Computed values

monoclinic HfO2, selenium on the oxygen site, O site in a shell of 4 Hf, mean radius 2.20 Å, charge states +4 and +3 with net moments of 0 μB and 1 μB respectively, the +3 state being metastable | HISS (remark: it has rearranged away from the named sites; one charge is never the lowest (negative U); an unsure charge correction) | mass-weighted displacement ΔQ between the charge states (+4/+3) 4.30 amu^½ Å | largest displacement of an atom between the charge states (+4/+3) 0.35 Å
Si-I, iron substitutional, spin-polarized, total moment 3 μB at charge state +1 and 4 μB at charge state 0 | DFT-r2SCAN (remark: the spin is unsure) | mass-weighted displacement ΔQ between the charge states (+1/0) 1.04 amu^½ Å | largest displacement of an atom between the charge states (+1/0) 0.06 Å
4H-SiC (space group P63mc), vacancy of Si next to a vacancy of Si, on the quasi-cubic site of Si and the quasi-cubic site of Si, net spin 2 μB at charge 0 and 3 μB at charge -1 | DFT-HSE06 (remark: the same atoms are lower as another defect; the spin is unsure; may be a broken-symmetry spin state) | mass-weighted displacement ΔQ between the charge states (0/-1) 0.87 amu^½ Å | largest displacement of an atom between the charge states (0/-1) 0.10 Å
β-Si3N4 (space group P63/m), silicon-on-nitrogen antisite, N site in a shell of 3 Si, mean radius 1.73 Å, charge states 0 and -1 with net moments of 1 μB and 0 μB respectively, the -1 state being metastable | DFT-r2SCAN (remark: one charge is never the lowest (negative U)) | mass-weighted displacement ΔQ between the charge states (0/-1) 0.94 amu^½ Å | largest displacement of an atom between the charge states (0/-1) 0.14 Å
α-quartz SiO2, cadmium on the silicon site, total spin moment of 4 μB in the +2 charge state and 3 μB in the +1 charge state, with a metastable structure in the +1 charge state | HISS (remark: the same atoms are lower as another defect; the spin is unsure) | mass-weighted displacement ΔQ between the charge states (+2/+1) 4.12 amu^½ Å | largest displacement of an atom between the charge states (+2/+1) 0.31 Å